Compound, Space group, System, Theory, Atomic volume [Å³/atom]
Ti4Mo3Pt, Pmmm, -, r2SCAN+rVV10, 15.4
SnHfSiGeO7, P1, -, MACE-MPA-0 (machine-learned potential), 13.6
NbRuRhPt, Pmmm, -, PBEsol, 14.5
Nb5V2, R-3m, -, TM, 16.6
CsBeBrCl2, Cc, uniaxial [100] strain of -2.4%, r2SCAN, 30.9
BeZnTe2, I-42d, -, PBEsol, 24.8
L21 VNi2Al, -, -, MACE-MPA-0 (machine-learned potential), 12.1
ZnPb2Sn2Te5, Imm2, -, HSE12, 32.3